Computed values

Calculations on WO2 [R3m] with rVV10 yield a C33 of 65.85 GPa and a C44 of 13.60 GPa.

Calculations on ordered MoSe1.5Te0.5 [P-3m1] with PBE+D3(BJ) yield a C33 of 66.11 GPa, a C44 of 23.27 GPa and a Poisson's ratio (Voigt–Reuss–Hill average) of 0.199.